Calculated properties

Crystal & System & Functional & Remark & Result \\
\hline
bare Cu(111) as against amorphous SiO$_{2}$ with 4.1 × 10¹⁴ OH/cm² & initial uptake of methoxo(methyl)bis(methylcyclopentadienyl)hafnium after the inhibitor 3-hexyne (100 Pa; a full layer wherever it stays), precursor at 10 Pa & transition-state theory on r²SCAN+rVV10 (no better than guessing on published processes) & this method missed its lab check on sticking probabilities; first steps on ideal surfaces, not a film's selectivity; one patch of a glass that a learned potential made; the reference surface relaxed to a lower form; the slab has a lower form; this approach missed its lab check on selectivity; uptake on Cu(111) is rough & log10 of the Cu(111)/SiO$_{2}$ uptake rate ratio at 250 °C -27.5; log10 of the Cu(111)/SiO$_{2}$ uptake rate ratio at 350 °C -23.5 \\
bare Cu(111) & reaction HfCl4 → HfCl3* + Cl* at a full inhibitor layer of diethyl sulfide (bound by Et2S → C4H9S* + ½ H2; 2.7 per nm²), 1.48 nm² cell & r²SCAN+rVV10 & the inhibitors move aside, over an unknown barrier & transition-state Bader charge of the reacting Cu atom 0.00 e; transition-state Bader charge of the reacting Hf atom 2.19 e; transition-state Bader charge of the reacting Cl atom -0.59 e \\